{"formula": "the gas-phase reaction SiH3(vinyl) → SiH4 + C2H2", "xc": "transition-state theory on PBE0-D3(BJ)", "remark": "not checked against measurements", "log10 of the high-pressure-limit unimolecular rate constant k∞ in s⁻¹ at 200 °C": -28.9, "log10 of the high-pressure-limit unimolecular rate constant k∞ in s⁻¹ at 300 °C": -21.4, "log10 of the high-pressure-limit unimolecular rate constant k∞ in s⁻¹ at 400 °C": -16.1}